Simulation summary

[DFT-LDA] polar orthorhombic (Pca21) ZrO2 with Ti on 6.25% of the cation sites, (111) film at +1% biaxial strain, one quasi-random Zr30Ti2O64 cell (remark: not checked against measurements): a-axis length = 5.228 Å, b-axis length = 5.011 Å, c-axis length = 5.026 Å
[DFT (PBEsol)] zinc blende Al0.75Sc0.25N doped with 16.7% Ga on the cation sites, relaxed lattice parameters and positions (zero stress), one Al28Sc12Ga8N48 SQS, no configurational averaging: a-axis length = 4.514 Å
[r2SCAN+rVV10] polar orthorhombic (Pca21) Hf0.5Zr0.5O2 with Ce on 6.25% of the cation sites, (111) film at -1% biaxial strain, one quasi-random Hf15Zr15Ce2O64 cell (remark: not checked against measurements): a-axis length = 5.241 Å, b-axis length = 5.054 Å, c-axis length = 5.080 Å
[DFT-LDA] Hf0.75Zr0.25O2:Sr (Pca2₁, 3.12% cation-site substitution, 1.56% of O sites vacant for charge balance), relaxed lattice parameters and positions (zero stress), one Hf23Zr8SrO63 SQS, no configurational averaging (remark: not checked against measurements): a-axis length = 5.201 Å, b-axis length = 4.992 Å, c-axis length = 5.029 Å
[DFT (PBEsol)] polar orthorhombic (Pca21) ZrO2 with Se on 1.56% of the anion sites, Zr32O63Se cell at its equilibrium lattice parameters (remark: not checked against measurements): a-axis length = 5.278 Å, b-axis length = 5.075 Å, c-axis length = 5.082 Å
[DFT-LDA] CaTiO3 in the perovskite structure with 1 La and 1 Ga substituting for Ca and Ti, respectively, per 8 f.u., one quasirandom arrangement, vanishing stress tensor, sp. gr. P1, pseudocubic directions labeled so that a ≤ b ≤ c (remark: not checked against measurements): unit-cell dimension a = 3.773 Å, cell length b = 3.785 Å, cell length c = 3.786 Å, V_cell/Z = 54.06 Å3, average cation–anion–cation bond angle between linked octahedra = 153.9 degrees, maximum deviation of the cell angles from 90° = 1.0 degrees
[DFT (PBEsol)] CaCu5 (space group P6/mmm): unit cell dimension a = 5.0124 Å, unit cell dimension c = 3.9924 Å; vs lab value: a = 5.09 Å (hP6)
[HSE06 hybrid DFT] wurtzite Al0.67Sc0.33N with 4.17% Y on the cation sublattice, relaxed lattice parameters and positions (zero stress), one Al30Sc16Y2N48 SQS, no configurational averaging (remark: not checked against measurements): a-axis length = 3.297 Å, c-axis length = 5.002 Å